We ran transition-state theory on r2SCAN+rVV10 with PBEsol's prefactor on a lone rhodium adatom at an A step on Rh(111) whose edge has tin in every second site (remark: this method missed its lab check on barriers; the slab's magnetism may be an artefact; the added element's arrangement is assumed; the prefactor is assumed, and may be tenfold off) and found that its Γ_hop per path on the terrace at 25 °C is 9.7e+10 s⁻¹ and its Γ_hop per path on the terrace at 100 °C is 2e+11 s⁻¹.